Computed values

Crystal & Space group & Case & Functional & Remark & Smallest-magnitude principal value of the ¹⁹⁷Au hyperfine tensor [MHz] & Middle-magnitude ¹⁹⁷Au hyperfine A-tensor eigenvalue [MHz] & Principal component of the ¹⁹⁷Au HFC tensor with the largest absolute value [MHz] & Core-polarization contribution to the isotropic ¹⁹⁷Au hyperfine coupling [MHz] \\
\hline
diamond cubic Si & Fd-3m & Au_{Si}-Mn_{i} associate, charge 0, spin 2, about Cs symmetry, nucleus: Au with 4 Si at 2.33 to 2.47 Å and 1 Mn at 2.54 Å, part of the defect, 2.54 Å from the atom with the most spin & hybrid DFT (HSE06) & transition-metal guests' couplings missed their lab check; sensitive to the k-mesh; rough, as it's sensitive to the k-mesh; the orbital term is left out, and may be large & 0.12 & 8.47 & 12.0 & 1.03 \\